Simulation summary

[DFT-PBEsol] S substituting for Co at the coincidence interface of Si-terminated CoSi₂(111) with Si-terminated 3C-SiC(111), 1 solute per 1.10 nm², 9:13 surface unit cell match, twist angle 13.9°, SiC strain 1.5% and 1.5% (remark: not checked against measurements; an idealized interface, with no sites tried inside the SiC): impurity segregation energy at the most favourable site with respect to a substitutional lattice site in bulk CoSi₂ (negative = exothermic) = -0.43 eV
[DFT-r2SCAN] W on an interfacial Si site (coincidence interface, Si-terminated CoSi₂(111) / Ta-terminated WC-type TaN(0001)), 1 solute per 0.86 nm², 7:12 surface unit cell match, twist angle 10.9°, TaN strain -2.2% and -2.2% (remark: not checked against measurements; an idealized interface, with no sites tried inside the TaN; may depend strongly on the coverage; the solute relaxes over 1 Å off that site): impurity segregation energy at the most favourable site with respect to a substitutional lattice site in bulk CoSi₂ (negative = exothermic) = -0.14 eV